r2SCAN with HSE06 band edges predicts that substitutional Y on the Ga site (Y_{Ga}) in Al3GaP4 in P-43m (ordered phase of the alloy) has a single stable charge state of the dopant of 0.00 e.
r2SCAN with HSE06 band edges gives substitutional Mn on the Zn site (Mn_{Zn}) in Zn7MgSe8 in F-43m (chemically ordered alloy, 4b site, 4 Se neighbors, mean bond length 2.47 Å) (remark: a further charge may be stable; this method missed its lab check) a single stable charge state of the dopant of 0.00 e.
DD-RSH-CAM gives Te on Se's site in γ-InSe in R3m (on the 3a site with 3 In neighbours at a mean 2.65 Å) a single stable charge state of the dopant of 0.00 e.